When dissolved Si in WC in P-6m2 (rich limits set by the pure elements or spontaneous vacancies, ignoring other compounds) is calculated with RPBE on r2SCAN geometries (remark: the same calculation in r2SCAN missed its lab check), the equilibrium activation energy of diffusion by W vacancies, from its most stable site (W-rich) is 9.77 eV, the equilibrium activation energy of diffusion by C vacancies, from its most stable site (W-rich) is 5.09 eV, the equilibrium activation energy of diffusion by W vacancies, from its most stable site (C-rich) is 8.56 eV and the equilibrium activation energy of diffusion by C vacancies, from its most stable site (C-rich) is 5.50 eV.
We ran r2SCAN on Cu impurity in tungsten hemicarbide in P3̄1m, no. 162 (chemical potentials bounded by the elemental phases or spontaneous vacancy formation, competing compounds not considered) (remark: this method missed its lab check) and found that its equilibrium activation energy of diffusion by W vacancies, from its most stable site (W-rich) is 4.11 eV and its equilibrium activation energy of diffusion by W vacancies, from its most stable site (C-rich) is 4.07 eV.